Calculated properties

CoCr3(PO4)4 (Pm) by HSE06 => largest sphere-integrated Co moment magnitude 3.06 μB, largest sphere-integrated Cr moment magnitude 2.42 μB, largest sphere-integrated O moment magnitude 0.15 μB
Sr2NiCoO6 (I4/mmm) by HSE06 => largest sphere-integrated Co moment magnitude 2.47 μB, largest sphere-integrated Ni moment magnitude 1.06 μB, largest sphere-integrated O moment magnitude 0.21 μB
ZnNiCr4O8 (Cm) by HSE06 => largest sphere-integrated Cr moment magnitude 2.46 μB, largest sphere-integrated Ni moment magnitude 1.68 μB
FrRb2PtO2 (Pnnm) by HSE06 => largest sphere-integrated Pt moment magnitude 0.43 μB, largest sphere-integrated O moment magnitude 0.21 μB
Cd6FeO8 (I4/mmm) by HSE06 => largest sphere-integrated Fe moment magnitude 3.42 μB, largest sphere-integrated O moment magnitude 0.12 μB
Ag6TaF12 (R-3) by HSE06 => largest sphere-integrated Ag moment magnitude 0.11 μB
LiCoInF6 (P42nm) by HSE06 => largest sphere-integrated Co moment magnitude 2.66 μB
RaNi2(AsO4)2 (R-3) by HSE06 => largest sphere-integrated Ni moment magnitude 1.73 μB
Li3CoFeO5 (C2/m) by HSE06 => largest sphere-integrated Fe moment magnitude 3.33 μB, largest sphere-integrated O moment magnitude 0.20 μB
K2VCl6 (Pnnm) by HSE06 => largest sphere-integrated V moment magnitude 0.94 μB
Cs2RbRuCl6 (Fm-3m) by HSE06 => largest sphere-integrated Ru moment magnitude 0.76 μB
Ba3Fe2Ta6O21 (C2/c) by HSE06 => largest sphere-integrated Fe moment magnitude 3.98 μB, largest sphere-integrated O moment magnitude 0.11 μB
Ag2ZnSbS4 (I-4) by HSE06 => largest sphere-integrated S moment magnitude 0.14 μB
Sr2La3CoFe4O15 (R3m) by HSE06 => largest sphere-integrated Fe moment magnitude 3.92 μB, largest sphere-integrated Co moment magnitude 0.22 μB, largest sphere-integrated O moment magnitude 0.12 μB
BiTiTeO6 (P-31c) by HSE06 => largest sphere-integrated Ti moment magnitude 0.14 μB, largest sphere-integrated Te moment magnitude 0.12 μB
AgCrP2O7 (P21/c) by HSE06 => largest sphere-integrated Cr moment magnitude 2.44 μB